DFT results

1. La2ZnTiO6 (R-3, No. 148): r2SCAN+D3(BJ)-ATM static relative permittivity 61.4 [experiment: La(Zn0.5Ti0.5)O3 (alloy, P21/c): static permittivity = 34 (ceramic, microwave frequency)]
2. W2SiGe3 (Amm2): HSE06 theoretical band gap 0.00 eV
3. HfV3Si2C2 (P3m1, No. 156): PBEsol volume per atom 12.0 Å³/atom
4. CsCdP (P63/mmc, No. 194): PET-OMat-S (machine-learned potential) volume per atom 33.8 Å³/atom
5. CoMn (Pm-3m, No. 221): vdW-DF heat of formation -0.07 eV per atom
6. InGa3As3P (Pm, No. 6): PET-OMat-S (machine-learned potential) frequency of the lowest Γ-point optical mode (negative values denote imaginary frequencies) 48.99 1/cm
7. InAsO4 (I41/a, No. 88): LDA (remark: doubtful) orientationally averaged effective hole mass (harmonic average) 2.691 m₀
8. MgRu2Ge2 (I4/mmm, No. 139): optB88-vdW heat of formation -0.11 eV per atom
9. Ba4PBiO (I4mm, No. 107), sheared by +0.75% between the [100] and [001] axes: PBEsol E(ε) − E(0) 0.088 meV atom⁻¹, shear stress τ 0.111 GPa
10. Ba2AlTaO6 (Fm-3m, No. 225): rSCAN effective mass of electrons 0.92 m₀
11. TaNbN (P-3m1, No. 164): rVV10 heat of formation -0.82 eV per atom
12. CdI2-type SiS2, uniaxial strain ∥ [11-20]: +2.25%: r2SCAN+D3(BJ) E(ε) − E(0) 5.407 meV atom⁻¹, uniaxial tensile stress (negative in compression) 4.224 GPa